Calculated properties

At the ωB97X-D3(BJ) level, the gas-phase ligand-exchange TS for TaI₅ + SiH(CH₃)₃ → TaHI₄ + SiI(CH₃)₃ (singlet-state reaction) shows an interatomic distance R(Ta-I) of the cleaving bond of 2.85 Å, a Mayer bond order of the scissile tantalum–iodine bond of 0.68, an interatomic distance R(Si-H) of the cleaving bond of 1.90 Å, a Mayer bond order of the scissile silicon–hydrogen bond of 0.22, a forming Ta–H bond length of 1.78 Å and a Mayer bond order of the developing tantalum–hydrogen bond of 0.64.